DFT results

* interface between fcc Cu(111) and hcp Ru(0001) with 2.7 interfacial oxygen atoms per nm², stack order bottom → top, 13:12 coincidence-lattice match, strained by at most 1.4%, twist angle 16° between consecutive crystals' close-packed rows: r2SCAN (remark: this method missed its lab check; an idealized interface; a lower structure may exist) minimum work of separation 2.53 J/m2
* adsorbed COOH on Ru(0001): optB88-vdW//rev-vdW-DF2 (remark: the same calculation in rev-vdW-DF2 missed its lab check) formation energy E_f with respect to gaseous H2O, CH4 and H2 0.96 eV
* argutite (GeO2), tin substituting for germanium, neutral defect, directionally averaged: PBEsol (partly with r²SCAN force constants) + T-matrix and Boltzmann transport (remark: the same calculation in r2SCAN missed its lab check) κ_ph (T = 300 K, n_def = 1 × 10¹⁷ cm⁻³) 44.9 W m-1 K-1, κ_ph (T = 300 K, n_def = 1 × 10¹⁸ cm⁻³) 44.9 W m-1 K-1, phonon thermal conductivity at 300 K and a defect density of 1 × 10¹⁹ cm⁻³ 44.1 W m-1 K-1, κ_ph (T = 300 K, N_def = 1 × 10²⁰ cm⁻³) 39.1 W m-1 K-1, κ_lat(300 K) at a defect concentration of 1×10²¹ cm⁻³ 24.4 W m-1 K-1
* slab model of the monoclinic HfO2 (001) surface (P21/c, free-standing, 6 cation layers), surface peroxide formed by adding 2 O to each face of the 26 Å² cell: r²SCAN+rVV10 (remark: not checked against measurements) mean metal–ligand bond distance ⟨d⟩ in metal layer 1 numbered from the surface and averaged over the two faces 2.102 angstrom, mean metal–ligand bond distance ⟨d⟩ in metal layer 2 numbered from the surface and averaged over the two faces 2.120 angstrom, mean metal–ligand bond distance ⟨d⟩ in metal layer 3 numbered from the surface and averaged over the two faces 2.122 angstrom